Simulation summary

When NaWF₆ in Fm3̄m is calculated with MS-PBEl (remark: doubtful: the average over energy may be far from the value at the Fermi level itself, and can even change the other way), the mean density of states in a window of roughly ±0.2 eV centred on E_F is 1.854 states/eV per atom.
When AgInAl2Te4 in I-4 is calculated with SG4, the E_form is -0.2 eV atom⁻¹.
When BaCrSe₃ in Pm3̄m (cell parameters taken from BaMoSe₃) is calculated with PBEsol, the bulk modulus B is 52 GPa.
When AgC₂N₃ in Cmcm ([001] axis strained uniaxially by -1%) is calculated with r²SCAN (remark: doubtful), the directionally averaged hole effective mass (harmonic mean) is 1.110 m₀.
We ran SevenNet-0 (machine-learned potential) on PdCuPSeS in Cmc21 (remark: doubtful: it relaxed to a cell whose proportions differ from the given one's by over 8%) and found that its lowest Γ-point phonon frequency excluding acoustic modes (imaginary reported as negative) is 51.96 cm-1.
When Pd₃Cu₂In₂ in R3̄m (under biaxial strain of -1% in the (0001) plane) is calculated with r2SCAN+SOC, the calculated energy band gap is 0.0 eV.
We ran MACE-MPA-0 (machine-learned potential) on Y₄PdNi₂Zn in R3̄m and found that its atomic volume is 21 A^3/atom.
We ran SevenNet-l3i5 (machine-learned potential) on Mn₂ReAl₅ in Amm2 and found that its E_form is -0.2 eV atom⁻¹.
When C8H12N4 in P-1 (+2.4% uniaxial strain along [001], other dimensions held) is calculated with HSE06+D3, the calculated minimum vertical band gap is 4.937 eV.
We ran PBEsol on TiTa₇ in P4/mmm and found that its atomic volume is 18 A^3/atom.
When NbRhAu in I4mm is calculated with N12, the E_form is -0.3 eV atom⁻¹.
When Ta₂Au in C2/m is calculated with PET-OMat-S (machine-learned potential), the bulk modulus B is 174 GPa.
When Na₆AsPS₈ in Pm ([001] axis strained uniaxially by +1%) is calculated with PBEsol, the E(ε) − E(0) is 0.101 meV atom⁻¹ and the uniaxial stress (+ tensile, − compressive) is 0.163 GPa.
When La₂AgAuO₄ in P1̄ is calculated with HSE06 (remark: doubtful), the directionally averaged hole effective mass (harmonic mean) is 0.860 m₀.
When CaAl2Sb in P4/mmm (on the lattice of CaIn2Sb) is calculated with r²SCAN (remark: doubtful: the k-mesh, or the interpolation on it, may be too coarse), the average nearest-neighbour interatomic distance is 3.209 angstrom.
When Ca₂Ta₂O₇ in C2/m is calculated with r²SCAN, the E_form is -3.3 eV atom⁻¹.
We ran vdW-DF-C09 on Ti₅In₄ in I4/mmm ([100], [001] shear strain component = +2.25%) and found that its calculated energy band gap is 0.0 eV.
As measured, ZrSe2 (P-3m1) has a band gap of 1.1 eV (1T). We ran SCAN on 1T-ZrSe₂ in P3̄m1 and found that its calculated energy band gap is 0.6 eV.
We ran PBEsol on Cr₃AgS₈ in C2/m and found that its mean density of states in a window of roughly ±0.4 eV centred on E_F is 0.413 states/eV per atom, its spin polarisation near the Fermi level is 13.39 % and its largest local magnetic moment (spin contribution) is 2.519 Bohr magnetons.
We ran TASK on In₈P₇Sb in P4̄m2 and found that its electron effective mass is 0.10 m₀.
We ran HSEsol on ScV₂B₆ in P6/mmm (P6/mmm-ordered, unlike-pair fraction 50%) and found that its mean density of states in a window of roughly ±0.4 eV centred on E_F is 0.243 states/eV per atom.
When YLa₂O₄Cl in P4/mmm is calculated with SevenNet-l3i5 (machine-learned potential), the C11 is 141.4 GPa, the C12 is 54.24 GPa, the C13 is 16.11 GPa, the C33 is 64.24 GPa and the C44 is -10.10 GPa.
We ran LDA on InAl₅Sb₆ in Pm (+1% (001) biaxial strain, out-of-plane dimension fixed) and found that its directionally averaged hole effective mass (harmonic mean) is 0.144 m₀.
We ran LDA on Zr₂Pd₂InAs in I4̄2d and found that its E_form is -0.8 eV atom⁻¹.
When Ti₈CoPd₃ in P4/mmm (under biaxial strain of +1% in the (110) plane) is calculated with PBEsol, the lattice parameter a is 3.036 angstrom, the c lattice constant is 19.88 angstrom, the volumetric mass density is 6.896 g/cm³, the average nearest-neighbour interatomic distance is 2.670 angstrom, the smallest first-neighbour distance of cobalt is 2.574 angstrom and the d_max from Co to its first coordination shell is 2.608 angstrom.
We ran vdW-DF-cx on Zn₄STe₃ in P3m1 and found that its electron effective mass is 0.14 m₀.
When Y₂PbC in P6₃/mmc is calculated with r²SCAN, the C33 is 151.9 GPa, the C44 is 45.77 GPa, the Voigt-Reuss-Hill Poisson ratio ν_VRH is 0.238, the longitudinal wave velocity of the polycrystalline aggregate is 4.529 km/s, the transverse wave speed c_T in a polycrystalline solid is 2.655 km/s and the Debye temperature Θ_D from the average sound velocity is 308.3 K.
We ran sX-LDA on MgAl₂Te₄ in Ama2 and found that its calculated minimum vertical band gap is 1.279 eV.
We ran PBEsol on Ca₃Cu₂Cd₂P₄ in P3̄m1 (remark: doubtful: the gap is so narrow that the bands may be inverted) and found that its electron effective mass is 0.79 m₀.
We ran r²SCAN on Ta₂Mo₈AlNi in P1̄ and found that its atomic volume is 16 A^3/atom.
When SrAgFeF6 in P-31c is calculated with r²SCAN, the magnetic moment per atom is 0.6 Bohr magnetons per atom.
When GeGaF₅ in C2/c is calculated with PBEsol, the volumetric mass density is 4.126 g/cm³, the average nearest-neighbour interatomic distance is 1.905 angstrom, the lattice parameter a is 7.752 angstrom, the unit-cell parameter b is 7.051 angstrom, the c lattice constant is 7.270 angstrom and the angle between the a and c axes of the conventional cell is 105.9 deg.